[r²SCAN] lanthanum copper gold silicide LaCuAuSi2 (I-4m2, no. 119): plasma energy = 4.61 eV, square root of the mean-square Fermi velocity = 7.49 ×10⁵ m/s, electrical resistivity times electron MFP = 17.9 ×10⁻¹⁶ Ω m², minimum plasma frequency = 4.42 eV, largest principal plasma frequency = 4.71 eV, resistivity scaling figure of merit ρλ for the best axis = 17.0 ×10⁻¹⁶ Ω m²
[r²SCAN] Rh4SiB (C2/c, no. 15): plasma energy = 4.05 eV, square root of the mean-square Fermi velocity = 3.91 ×10⁵ m/s, electrical resistivity times electron MFP = 12.9 ×10⁻¹⁶ Ω m², minimum plasma frequency = 3.82 eV, largest principal plasma frequency = 4.44 eV, resistivity scaling figure of merit ρλ for the best axis = 11.2 ×10⁻¹⁶ Ω m²
[r²SCAN] niobium zinc germanide Nb4ZnGe (P4/mcc, no. 124): plasma energy = 3.50 eV, square root of the mean-square Fermi velocity = 3.74 ×10⁵ m/s, electrical resistivity times electron MFP = 15.7 ×10⁻¹⁶ Ω m², minimum plasma frequency = 3.19 eV, largest principal plasma frequency = 4.03 eV, resistivity scaling figure of merit ρλ for the best axis = 10.9 ×10⁻¹⁶ Ω m²
[r2SCAN+rVV10] RbGa2Bi2 (I4/mmm): plasma energy = 3.74 eV, square root of the mean-square Fermi velocity = 11.6 ×10⁵ m/s, electrical resistivity times electron MFP = 41.1 ×10⁻¹⁶ Ω m², minimum plasma frequency = 0.80 eV, largest principal plasma frequency = 4.54 eV, resistivity scaling figure of merit ρλ for the best axis = 27.9 ×10⁻¹⁶ Ω m²
[r2SCAN+rVV10] Sr2BiGeSe5 (Cmc21, no. 36): plasma energy = 2.18 eV, square root of the mean-square Fermi velocity = 10.5 ×10⁵ m/s, electrical resistivity times electron MFP = 109 ×10⁻¹⁶ Ω m², minimum plasma frequency = 0.17 eV, largest principal plasma frequency = 3.75 eV, resistivity scaling figure of merit ρλ for the best axis = 36.6 ×10⁻¹⁶ Ω m²
[r²SCAN] FeCu3 intermetallic (P-6m2, no. 187): plasma energy = 7.09 eV, square root of the mean-square Fermi velocity = 7.34 ×10⁵ m/s, electrical resistivity times electron MFP = 8.35 ×10⁻¹⁶ Ω m², minimum plasma frequency = 6.66 eV, largest principal plasma frequency = 7.30 eV, resistivity scaling figure of merit ρλ for the best axis = 7.55 ×10⁻¹⁶ Ω m²
[r²SCAN] Y6AuIn5 intermetallic (Cmmm, no. 65): plasma energy = 2.86 eV, square root of the mean-square Fermi velocity = 3.40 ×10⁵ m/s, electrical resistivity times electron MFP = 23.8 ×10⁻¹⁶ Ω m², minimum plasma frequency = 2.80 eV, largest principal plasma frequency = 2.90 eV, resistivity scaling figure of merit ρλ for the best axis = 23.2 ×10⁻¹⁶ Ω m²
[r²SCAN] zirconium niobium copper germanide ZrNbCu2Ge4 (P4mm, no. 99): plasma energy = 3.21 eV, square root of the mean-square Fermi velocity = 5.87 ×10⁵ m/s, electrical resistivity times electron MFP = 29.1 ×10⁻¹⁶ Ω m², minimum plasma frequency = 1.76 eV, largest principal plasma frequency = 3.73 eV, resistivity scaling figure of merit ρλ for the best axis = 22.0 ×10⁻¹⁶ Ω m²
[r²SCAN] TiNiRhGa (F-43m): plasma energy = 0.69 eV, square root of the mean-square Fermi velocity = 1.44 ×10⁵ m/s, electrical resistivity times electron MFP = 176 ×10⁻¹⁶ Ω m²
[r²SCAN] Pt3Bi2 intermetallic (Ibam, no. 72): plasma energy = 3.70 eV, square root of the mean-square Fermi velocity = 5.83 ×10⁵ m/s, electrical resistivity times electron MFP = 23.6 ×10⁻¹⁶ Ω m², minimum plasma frequency = 3.13 eV, largest principal plasma frequency = 4.49 eV, resistivity scaling figure of merit ρλ for the best axis = 18.1 ×10⁻¹⁶ Ω m²
[r²SCAN] La3Zn (P4/mmm): plasma energy = 3.44 eV, square root of the mean-square Fermi velocity = 4.39 ×10⁵ m/s, electrical resistivity times electron MFP = 19.4 ×10⁻¹⁶ Ω m², minimum plasma frequency = 1.71 eV, largest principal plasma frequency = 4.04 eV, resistivity scaling figure of merit ρλ for the best axis = 14.2 ×10⁻¹⁶ Ω m²
[r²SCAN] FeNi intermetallic (Fd-3m, no. 227): plasma energy = 6.63 eV, square root of the mean-square Fermi velocity = 4.88 ×10⁵ m/s, electrical resistivity times electron MFP = 7.30 ×10⁻¹⁶ Ω m², current spin polarization = 58 %
[r²SCAN] Ti2CuBi3 (P-4m2): plasma energy = 3.36 eV, square root of the mean-square Fermi velocity = 3.72 ×10⁵ m/s, electrical resistivity times electron MFP = 18.1 ×10⁻¹⁶ Ω m², minimum plasma frequency = 1.66 eV, largest principal plasma frequency = 3.95 eV, resistivity scaling figure of merit ρλ for the best axis = 13.5 ×10⁻¹⁶ Ω m²
[r²SCAN] VW5Mo4 intermetallic (P4/mmm, no. 123): plasma energy = 6.25 eV, square root of the mean-square Fermi velocity = 7.19 ×10⁵ m/s, electrical resistivity times electron MFP = 9.89 ×10⁻¹⁶ Ω m², minimum plasma frequency = 5.86 eV, largest principal plasma frequency = 6.43 eV, resistivity scaling figure of merit ρλ for the best axis = 9.42 ×10⁻¹⁶ Ω m²
[r²SCAN] hafnium copper aluminum germanide Hf3CuAl3Ge2 (P-62m, no. 189): plasma energy = 1.64 eV, square root of the mean-square Fermi velocity = 3.63 ×10⁵ m/s, electrical resistivity times electron MFP = 69.8 ×10⁻¹⁶ Ω m², minimum plasma frequency = 1.62 eV, largest principal plasma frequency = 1.66 eV, resistivity scaling figure of merit ρλ for the best axis = 67.5 ×10⁻¹⁶ Ω m²
[r2SCAN+rVV10] Ag2MnAsSe4 (I-4, no. 82): plasma energy = 0.59 eV, square root of the mean-square Fermi velocity = 2.22 ×10⁵ m/s, electrical resistivity times electron MFP = 349 ×10⁻¹⁶ Ω m², minimum plasma frequency = 0.52 eV, largest principal plasma frequency = 0.61 eV, resistivity scaling figure of merit ρλ for the best axis = 324 ×10⁻¹⁶ Ω m²